First-principles data

Ag2PtMg6(10-10) slab in P-3m1, 12.2 Å film; r2SCAN+SOC (remark: doubtful); density of states within about 0.2 eV of the Fermi energy 0.301 states/eV per atom
PdNb8(001) slab in Fmmm, 20.6 Å film; r2SCAN+SOC; density of states within about 0.2 eV of the Fermi energy 1.015 states/eV per atom